We ran MEAM (force field) on Ni₃Co (I4/mmm, tetragonal) and found that its C44 is 128.7 GPa, its ν_VRH is 0.293, its polycrystalline longitudinal elastic wave velocity v_l is 6.009 km s⁻¹, its v_t (polycrystal) is 3.253 km s⁻¹ and its θ_D^el is 486.1 K.
When Y2CuZn4Ga3 (P-4m2) is calculated with PET-OMat-S (machine-learned potential), the C44 is 37.96 GPa, the ν_VRH is 0.323, the polycrystalline longitudinal elastic wave velocity v_l is 4.300 km s⁻¹, the v_t (polycrystal) is 2.198 km s⁻¹ and the θ_D^el is 279.3 K.
We ran PET-OMat-S (machine-learned potential) on Ca₂CN₂H₂ (P3̄m1, trigonal) (on the lattice of Sr2CN2H2) and found that its C44 is 20.25 GPa, its ν_VRH is 0.136, its polycrystalline longitudinal elastic wave velocity v_l is 5.267 km s⁻¹, its v_t (polycrystal) is 3.417 km s⁻¹ and its θ_D^el is 432.5 K.
When BiPt₆Cr (P4/mmm, tetragonal) is calculated with MACE-MPA-0 (machine-learned potential), the C44 is 31.50 GPa, the ν_VRH is 0.406, the polycrystalline longitudinal elastic wave velocity v_l is 3.667 km s⁻¹, the v_t (polycrystal) is 1.461 km s⁻¹ and the θ_D^el is 193.2 K.
We ran DFT (r2SCAN) on Ir₂RuNb (P4/mmm, tetragonal) (remark: doubtful: differences from other cells or methods may come from unequal k-meshes, smearings or other settings) and found that its C44 is 245.1 GPa.
When HfAuGa (P-62m) is calculated with MACE-MPA-0 (machine-learned potential), the C44 is 64.12 GPa, the ν_VRH is 0.353, the polycrystalline longitudinal elastic wave velocity v_l is 3.848 km s⁻¹, the v_t (polycrystal) is 1.835 km s⁻¹ and the θ_D^el is 233.5 K.
When Al₃CuCo₃ (R3m, rhombohedral) is calculated with PET-OMat-S (machine-learned potential), the C44 is 60.14 GPa, the ν_VRH is 0.304, the polycrystalline longitudinal elastic wave velocity v_l is 5.950 km s⁻¹, the v_t (polycrystal) is 3.157 km s⁻¹ and the θ_D^el is 450.3 K.
When Zn6SSeTe4 (P3m1) is calculated with MACE-MPA-0 (machine-learned potential), the C44 is 17.43 GPa, the ν_VRH is 0.314, the polycrystalline longitudinal elastic wave velocity v_l is 3.791 km s⁻¹, the v_t (polycrystal) is 1.975 km s⁻¹ and the θ_D^el is 218.6 K.